r2SCAN meta-GGA gives CoGe2 in C2/m (on the lattice of RuGe2) a mean NN distance of 2.441 angstrom and a mean distance d_avg of the 11 nearest atoms from the Co site of 2.678 angstrom.

r2SCAN meta-GGA predicts that Cs2GeCl2At2 in I4/mmm (with the lattice vectors of Cs2SnCl2At2) has a mean NN distance of 3.144 angstrom and a mean distance d_avg of the 4 nearest atoms from the Ge site of 2.823 angstrom.